{"formula": "magnesium thiogallate", "sg": "I-4", "xc": "r2SCAN", "shear modulus [GPa]": 24.0, "Young's modulus [GPa]": 61.0, "Poisson ratio": 0.27, "density [g/cm³]": 3.12, "hydrostatic bulk modulus [GPa]": 43.9, "universal anisotropy index": 1.3}
{"formula": "O3-sodium chromite", "sg": "R-3m", "xc": "r2SCAN+U", "shear modulus [GPa]": 91.7, "Young's modulus [GPa]": 225, "Poisson ratio": 0.23, "density [g/cm³]": 4.37, "hydrostatic bulk modulus [GPa]": 135, "universal anisotropy index": 0.40}
{"formula": "YPd5Sb", "sg": "P4/mmm", "xc": "r2SCAN", "shear modulus [GPa]": 46.4, "Young's modulus [GPa]": 125, "Poisson ratio": 0.35, "density [g/cm³]": 9.76, "hydrostatic bulk modulus [GPa]": 136, "universal anisotropy index": 0.33}
{"formula": "BaSrAs6", "sg": "Cm", "xc": "r2SCAN+rVV10", "shear modulus [GPa]": 25.9, "Young's modulus [GPa]": 64.9, "Poisson ratio": 0.25, "density [g/cm³]": 5.33, "hydrostatic bulk modulus [GPa]": 43.2, "universal anisotropy index": 0.39}